{"compound": "La6Si2Te3Se", "space_group": "C2/m", "method": "r²SCAN+rVV10", "B_0 [GPa]": 61}
{"compound": "C8H13NO5S", "space_group": "Cmc21", "method": "r²SCAN+rVV10", "B_0 [GPa]": 14}
{"compound": "La2Ni3Ge", "space_group": "P-6m2", "method": "r2SCAN", "B_0 [GPa]": 92}
{"compound": "Ta5Mn3", "space_group": "P4/mmm", "method": "r2SCAN", "B_0 [GPa]": 240}
{"compound": "Zr2MoB6", "space_group": "P6/mmm", "method": "r2SCAN", "B_0 [GPa]": 260}
{"compound": "Mn2CrVSe6", "space_group": "R3", "method": "r2SCAN", "B_0 [GPa]": 77}
{"compound": "C26H36Cd2N2S6", "space_group": "P-1", "method": "r²SCAN+rVV10", "B_0 [GPa]": 12}
{"compound": "CaLaPd4Al2", "space_group": "P-6m2", "method": "r2SCAN", "B_0 [GPa]": 74}